PbTa2O6 in P4/mmm (+0.75% strain applied along the [001] axis) was studied in r²SCAN+rVV10, where its strain energy equals 0.785 meV per atom and its σ_uniaxial (tensile > 0) equals 2.396 GPa. Within DFT-r2SCAN, ordered Mg0.5Zn0.5Se in R3m (under biaxial strain of +3% in the (0001) plane, other dimensions fixed) is found to have a strain energy of 16.96 meV per atom and a ⟨σ∥⟩ (tension positive) of 3.525 GPa. B3N2As in I-4m2 (-2.4% strain applied along the [001] axis) was studied in PET-OMAD-S (machine-learned potential), where its strain energy equals 6.342 meV per atom and its σ_uniaxial (tensile > 0) equals -9.714 GPa. Within DFT-PBEsol, wurtzite BeO ([11-20]–[0001] shear strain: +5.4%) is found to have a strain energy of 8.579 meV per atom and a shear stress σs of 7.359 GPa. Within DFT-PBEsol, stannite Cu2HgSiTe4 (+1.6% strain applied along the [100] axis) is found to have a strain energy of 0.898 meV per atom and a σ_uniaxial (tensile > 0) of 0.653 GPa. α-Ti in P63/mmc (+3% shear strain between [11-20] and [1-100]) was studied in PET-OMat-S (machine-learned potential), where its strain energy equals 3.002 meV per atom and its shear stress σs equals 1.502 GPa. Within DFT-r2SCAN, NaLiAu2Pb2Te4 in P2 (-3% uniaxial strain along [100]) is found to have a strain energy of 2.550 meV per atom and a σ_uniaxial (tensile > 0) of -0.827 GPa. V2Mn in I4/mmm (under biaxial strain of -1% in the (110) plane) was studied in PET-OMat-S (machine-learned potential), where its strain energy equals 2.534 meV per atom and its ⟨σ∥⟩ (tension positive) equals -3.319 GPa. rock-salt ZnO in Fm-3m (+1.8% shear strain between [110] and [001]) was studied in MACE-MPA-0+D3(BJ) (machine-learned potential), where its strain energy equals 0.903 meV per atom and its shear stress σs equals 1.613 GPa. Within PBEsol+D3(BJ), MgO in Fm-3m (+4.5% shear strain between [001] and [110]) is found to have a strain energy of 8.944 meV per atom and a shear stress σs of 6.600 GPa. Within SevenNet-0 (machine-learned potential), CdCuOS in P4/nmm (+1.5% biaxial strain in the (100) plane) is found to have a strain energy of 2.468 meV per atom and a ⟨σ∥⟩ (tension positive) of 1.667 GPa. Within r²SCAN+D4, Ba2NF in R-3m (under biaxial strain of +2.4% in the (0001) plane) is found to have a strain energy of 7.564 meV per atom and a ⟨σ∥⟩ (tension positive) of 2.183 GPa.